DFT results

When interstitial O in amorphous InGaZnO4 of low density (5.53 g/cm³) (at a site where it rests at charge 0 as a peroxide ion, with O bonded to Zn at 2.00 Å, In at 2.12 Å, Zn at 2.35 Å, In at 2.64 Å, and O bonded to In at 2.09 Å) is calculated with hybrid DFT (HSE06) (remark: a learned potential made the glass; not checked against measurements, and a related check on crystals missed; one site in one model), the (0/-2) CTL above the VBM is 1.01 eV.